Computed values

At the r2SCAN meta-GGA level, tetragonal Cr5CoSi2 [P-4m2, #115] shows a formation enthalpy of -0.09 eV per atom. At the HSE06 hybrid DFT level, CsGaSe2-mC64 shows a formation enthalpy of -1.12 eV per atom. According to r²SCAN+rVV10, trigonal Na6BiS2 [P-3m1, #164] has a formation enthalpy of -0.92 eV per atom. According to r²SCAN+U, rhombohedral NiRh3SbO8 [R-3m, #166] has a formation enthalpy of -1.05 eV per atom. According to r²SCAN+rVV10, tetragonal Cu2CdSnS4 [I-4, #82] has a formation enthalpy of -0.52 eV per atom. According to r2SCAN meta-GGA, cubic RbK2VO4 [P213, #198] has a formation enthalpy of -2.37 eV per atom. At the r2SCAN meta-GGA level, monoclinic Pd5CuAu3In [C2/m, #12] shows a formation enthalpy of -0.24 eV per atom. At the r2SCAN meta-GGA level, CeCmO4 [P4/mmm] shows a formation enthalpy of -3.36 eV per atom. According to r2SCAN meta-GGA, L12-ordered CuAu3 has a formation enthalpy of -0.02 eV per atom. Experimentally, CuAu3 (phase not stated) has a formation enthalpy of -16.1 kJ/mol (298 K). According to r²SCAN+U+rVV10, monoclinic Cu3Mn2TaO6 [C2/m, #12] has a formation enthalpy of -1.78 eV per atom. According to r2SCAN meta-GGA, orthorhombic Zr2Ge3 [Pmmn, #59] has a formation enthalpy of -0.70 eV per atom. According to r2SCAN meta-GGA, monoclinic NaPtRhO4 [P2/m, #10] (treated as non-magnetic) has a formation enthalpy of -1.03 eV per atom.